DFT results

Formula, System, Method, Remark, Result
α-cristobalite SiO2(101) with 4.9 single silanols per nm², "(cyclopentadienyl)tris(dimethylamido)hafnium adsorbed, 1.63 nm² cell", r2SCAN+rVV10, -, "d(N_ads–H_surf), shortest 1.59 Å; adsorption-induced elongation of the molecule's longest-stretched Hf-N bond 4 %; Bader net charge of the adsorbate 0.14 e"
Si0.5Ge0.5(100)-(2×1) with the dangling bond of each dimer atom saturated by one H, "(cyclopentadienyl)tris(dimethylamido)hafnium adsorbed, 1.22 nm² supercell", r2SCAN+rVV10, one random arrangement of the alloy, "d(N_ads–H_surf), shortest 2.48 Å"
"disordered RuO2/Ru(0001) with 3.8 OH nm⁻², a stand-in for ruthenium's native oxide", "tetrakis(dimethylamido)hafnium adsorbed on a full inhibitor layer of pyridine (bound by pyridine → pyridine*; 1.9 per nm²), 1.57 nm² supercell", r2SCAN+rVV10, one patch of a glass that a learned potential made; the reference layer relaxed to a lower form, "d(N_ads–H_surf), shortest 1.82 Å; d(Hf_ads–O_surf), shortest 2.20 Å; height of the precursor Hf atom above the topmost heavy atom of the undisturbed layer -1.8 Å; Bader net charge of the adsorbate 0.28 e"